DFT results

| Compound | System | Functional | Remark | Bader charge of the reacting Pt atom at the transition state [e] | Bader charge of the reacting C atom at the transition state [e] | Bader charge of the reacting H atom at the transition state [e] |
|---|---|---|---|---|---|---|
| clean platinum (111) surface | reaction Mo(C6H6)2 → C12H11Mo* + H* (by C-H scission), 1.07 nm² cell | r2SCAN+rVV10 | crowded by its periodic images; its electronic state is in doubt | 0.04 | -0.16 | 0.08 |